Computed values

We ran r2SCAN meta-GGA on the (10-10) surface of Ti2Ge (P-62m) (11.9 Å film) and found that its mean nearest-neighbor separation is 2.600 Å, its z_max − z_min of the slab's atomic positions is 10.34 Å and its shortest nearest-neighbor distance is 2.531 Å. We ran r2SCAN meta-GGA on the Pd6CuGa5(0 0 1) surface (P2/m, monoclinic) (6.1 Å film) and found that its mean nearest-neighbor separation is 2.596 Å, its z_max − z_min of the slab's atomic positions is 4.548 Å and its shortest nearest-neighbor distance is 2.570 Å.